Formula & Symmetry & Method & Result \\
\hline
C$_{7}$H$_{6}$CuIN$_{4}$ & No. 2 & r2SCAN+rVV10 shifted to the HSE06 gap & long-wavelength refractive index 1.95; optical dielectric constant 3.81; real refractive index (589 nm) 2.08; long-wavelength birefringence 0.381; double refraction for 589 nm light 0.448; photon energy at which the direct absorption coefficient reaches 1 μm⁻¹ 2.53 eV \\
InZr$_{3}$Hf$_{2}$ & No. 26 & DFT (r2SCAN) & interband imaginary permittivity ε″ at 0.5 eV 59; interband imaginary permittivity ε″ at 0.75 eV 51; interband imaginary permittivity ε″ at 1 eV 48; interband imaginary permittivity ε″ at 1.25 eV 39; interband imaginary permittivity ε″ at 1.5 eV 35; interband imaginary permittivity ε″ at 2 eV 24 \\
Y$_{3}$LaTe$_{4}$ & No. 65 & r2SCAN+rVV10 & interband imaginary permittivity ε″ at 3 eV 1.5; interband imaginary permittivity ε″ at 5 eV 9.4 \\
PtPdNi$_{2}$ & No. 65 & DFT (r2SCAN) & mean atoms-in-molecules (AIM) charge on Ni 0.36 e; mean atoms-in-molecules (AIM) charge on Pd -0.20 e; mean atoms-in-molecules (AIM) charge on Pt -0.52 e \\
Fe$_{8}$V$_{4}$La & No. 139 & DFT (r2SCAN) & local magnetic moment on La -0.32 μ_B; local magnetic moment on V -1.44 μ_B \\
AgTi$_{2}$Zr & No. 123 & DFT (r2SCAN) & volume per atom 18.8 Å3/atom \\
Ag$_{2}$CeTl$_{2}$Te$_{4}$ & No. 12 & r2SCAN+rVV10 & first-order pressure coefficient of the electronic gap 24.6 meV/GPa; computed volume deformation potential of the band gap a$_{V}$ -0.86 eV; computed derivative of the smallest direct gap with respect to ln V -0.96 eV; hydrostatic bulk modulus 34.8 GPa \\
V$_{2}$TaCeO$_{6}$ & No. 146 & r2SCAN+U & modulus of the Ce atomic spin moment with SO coupling 0.93 μ_B; modulus of the V atomic spin moment with SO coupling 2.13 μ_B; total spin moment M$_{spin}$ with spin–orbit coupling (SOC) 0.99 μB per formula unit \\